HfNbRuZn (I4/mmm), +3.38% shear strain between [001] and [110] | HSE06 (remark: without LO-TO splitting) | top optical phonon: 221 cm-1